At the r2SCAN level, Mg2Rh (space group I4/mmm) shows a V_zz at the Mg nucleus of 0.59 ×10²¹ V/m², a η_Q(Mg) of 0.00, a magnitude of the Mg quadrupole coupling constant of 2.85 MHz, a highest NQR transition frequency for Mg of 0.854 MHz, a V_zz at the Rh nucleus of 3.54 ×10²¹ V/m² and a η_Q(Rh) of 0.00.
At the r2SCAN+rVV10 level, silver tetrafluoroaurate (space group C2/c) shows a V_zz at the Ag nucleus of 6.92 ×10²¹ V/m² and a η_Q(Ag) of 0.41.
At the r2SCAN+rVV10 level, 1T-palladium disulfide (space group P-3m1) shows a V_zz at the S nucleus of -0.71 ×10²¹ V/m², a η_Q(S) of 0.00, a magnitude of the S quadrupole coupling constant of 1.19 MHz and a highest NQR transition frequency for S of 0.597 MHz.
According to r2SCAN, Y2MgCo (space group P4/mmm) has a V_zz at the Co nucleus of 1.02 ×10²¹ V/m², a η_Q(Co) of 0.00, a magnitude of the Co quadrupole coupling constant of 10.3 MHz and a highest NQR transition frequency for Co of 2.21 MHz.